Simulation summary

Formula & Space group & Method & Electron effective mass m* [m0] \\
\hline
Hf$_2$Rh$_2$AsP & No. 115 & DFT (r2SCAN) & 0.35 \\